- monoclinic ordered In$_{0.4}$Ga$_{0.6}$As [#8], (010)-oriented surface, 8.2 Å film: DFT (r2SCAN) surface energy σ 0.61 J m-2
- tetragonal ordered Mg$_{0.5}$Zn$_{0.5}$O [#123], (110)-oriented surface, 10.5 Å film: DFT (LDA) surface energy σ 1.01 J m-2
- tetragonal TaTiO$_{4}$ [#109], (110)-oriented surface, 4.7 Å film: MACE-MPA-0 (machine-learned potential) surface energy σ 0.80 J m-2
- orthorhombic BiGaZr$_{2}$ [#38], (010)-oriented surface, 7.8 Å film: DFT-PBEsol surface energy σ 1.61 J m-2
- monoclinic SiO$_{2}$ [#4], (100)-oriented surface, 13.1 Å film: DFT-PBE (remark: doubtful: it includes the strain energy of another functional's geometry) surface energy σ 1.75 J m-2 [experimental value: SiO2 (amorphous, fused silica): mean surface energy 0.3 J/m² (approximate, solid-vapour)]
- orthorhombic Ga$_{2}$InN$_{3}$ [#36], (110)-oriented surface, 9.9 Å film: DFT-PBEsol surface energy σ 1.68 J m-2
- ZrNi4As2 [P42/mnm], (001) surface, 7.4 Å film: DFT-PBEsol surface energy σ 1.89 J m-2
- β-SbO2 [C2/c], (001) surface, 9.2 Å film: PBE+rVV10L (remark: doubtful: it includes the strain energy of another functional's geometry) surface energy σ 1.32 J m-2
- hexagonal Ru$_{3}$Mo [#194], (0001)-oriented surface, 8.6 Å film: DFT-PBEsol (remark: doubtful: it includes the strain energy of another functional's geometry) surface energy σ 2.77 J m-2
- NaNbSeS [P-6m2], (11-20) surface, 8.5 Å film: PET-MAD-S 1.6 (machine-learned potential) surface energy σ 1.11 J m-2
- orthorhombic ordered Zr$_{0.5}$Ti$_{0.5}$N [#59], (100)-oriented surface, 7.7 Å film: PET-OMat-S (machine-learned potential) surface energy σ 2.10 J m-2
- cubic BiAuNi$_{2}$ [#225], (110)-oriented surface, 6.7 Å film: DFT-PBE surface energy σ 0.88 J m-2
- hexagonal GaRu$_{3}$ [#194], (0001)-oriented surface, 6.5 Å film: DFT-PBE surface energy σ 1.59 J m-2
- orthorhombic perovskite TaNaO$_{3}$ [#62], (001)-oriented surface, 8.2 Å film: MACE-MPA-0 (machine-learned potential) surface energy σ 1.09 J m-2
- orthorhombic WCoP [#62], (001)-oriented surface, 13.4 Å film: DFT-PBEsol surface energy σ 2.83 J m-2
- hexagonal AuMg$_{3}$ [#194], (0001)-oriented surface, 8.5 Å film: PET-MAD-S 1.6 (machine-learned potential) surface energy σ 0.94 J m-2